Calculated properties

crystal, space group, theory, result
NbVO2Cl4, "P1, no. 1", DFT-r2SCAN, net magnetization 0.00 μ_B/atom
brownmillerite-type Sr2In2O5, -, DFT-r2SCAN, E_f -2.36 eV per atom